r2SCAN+U run on CsV(SO4)2 [P-3, No. 147] finished: single-crystal elastic constant C15 = -1.6 GPa
r²SCAN run on Nb2PdPt3 [Pmm2, No. 25] finished: density of states at the Fermi energy = 0.57 per eV per atom